Q: What does RPBE on r2SCAN geometries give for the recoil ejection of O from the surface of chlorinated monoclinic HfO2(-111), with 2.3 terminal Cl and 6.9 bridging Cl per nm² (kick 25° from the outward normal at a random open azimuth to the O atom, which has 3 O-Hf bonds to the surface and lies 2.20 Å below the highest atom, 1.31 nm² cell at 0 K) (remark: not checked against measurements)?
A: The energy to remove a neutral O atom to infinity without relaxation is 8.32 eV.